Computed values

According to r2SCAN meta-GGA, Br substituting for Cl in GdWO4Cl in C2/m (1 in 4) has a net spin moment of the cell of 28 μB and a largest spin moment on one atom of 6.754 μB. According to LMBJ, an Ag substitutional on Hg (next to 1 Cl and 1 P) in Cl2Hg2P in C2/m (1/12 substitution) has a net spin moment of the cell of 1 μB and a largest spin moment on one atom of 0.318 μB. According to DFT (PBEsol), a neutral Se vacancy in a sheet of Sn3S4Se2 (36-atom cell) (remark: doubtful) has a net spin moment of the cell of 0.500 μB and a largest spin moment on one atom of 0.036 μB. According to r2SCAN meta-GGA, a P substitutional on O (site 3 of 3) in CuO3Ti in P-1 (1/18 substitution) has a net spin moment of the cell of 1 μB and a largest spin moment on one atom of 0.387 μB. According to r2SCAN meta-GGA, a Ni substitutional on Zn in hexagonal SZn (1/18 substitution) has a net spin moment of the cell of 1.999 μB and a largest spin moment on one atom of 1.369 μB. According to PBEsol+SOC, a Rh substitutional on Si in cubic CaO3Si perovskite in Pm-3m (1/8 substitution) has a net spin moment of the cell of 0.934 μB, a largest spin moment on one atom of 0.433 μB and a largest orbital moment on one atom, in size of 0.195 μB. According to PBEsol+SOC, Ag substituting for Lu in zircon-type LuVO4 in I41/amd (1 in 6) (remark: doubtful: the moment doesn't fit the electron count, so bands are partly filled on this k-mesh) has a net spin moment of the cell of 1.834 μB, a largest spin moment on one atom of 0.490 μB and a largest orbital moment on one atom, in size of 0.246 μB. At the DFT (PBEsol) level, Ni substituting for Cd in cinnabar CdTe in P3121 (16.7% Ni) (remark: doubtful: the moment doesn't fit the electron count, so bands are partly filled on this k-mesh) shows a net spin moment of the cell of 0.666 μB and a largest spin moment on one atom of 0.422 μB. According to DFT (PBEsol), a neutral O vacancy (site 4 of 4) in Eu3GaO6 in Cmc21 (40-atom cell) has a net spin moment of the cell of 74 μB and a largest spin moment on one atom of 6.188 μB. At the r2SCAN meta-GGA level, a Lu substitutional on Ag in chalcopyrite AgAlS2 in I-42d (1/8 substitution) (remark: doubtful) shows a net spin moment of the cell of 1.607 μB and a largest spin moment on one atom of 0.387 μB. According to r2SCAN meta-GGA, an Al substitutional on Mn in LiMnO4P in Cmcm (1/4 substitution) (remark: not the ground state) has a net spin moment of the cell of 14 μB and a largest spin moment on one atom of 4.335 μB. According to DFT-LDA, a Bi substitutional on Te in Cd2HgS2Te in I-4m2 (1/5 substitution) (remark: doubtful) has a net spin moment of the cell of 0.040 μB and a largest spin moment on one atom of 0.011 μB. According to r²SCAN+D4, a neutral vacancy on the As sublattice (site 1 of 2) in Al2As3Ga2P in Amm2 (32-atom simulation cell) (remark: doubtful) has a net spin moment of the cell of 0.333 μB and a largest spin moment on one atom of 0.044 μB. According to TASK, a Nb substitutional on Y in O3ScY in Pnma (12.5% Nb-doped) has a net spin moment of the cell of 2 μB and a largest spin moment on one atom of 1.553 μB. At the r²SCAN+D3(BJ) level, a neutral Zr antisite on the Cu site (next to 1 Cu, 2 S, 2 Te and 2 Zr) in Cu2STe2Zr in P-1 (24-atom simulation cell) shows a net spin moment of the cell of 1 μB and a largest spin moment on one atom of 0.170 μB. According to DFT (PBEsol), a neutral vacancy on the Li sublattice (site 2 of 3) in Li2S3U in C2/m (36-atom simulation cell) has a net spin moment of the cell of 11 μB and a largest spin moment on one atom of 1.686 μB.